triclinic Si₂AsP₃O₁₄ (P1, triclinic) / r2SCAN meta-GGA (remark: doubtful: it includes the strain energy of another functional's geometry) / ΔH_mix relative to SiP₂O₇ (P21/c) and SiAs₂O₇ (P21/c): 7.601 meV/atom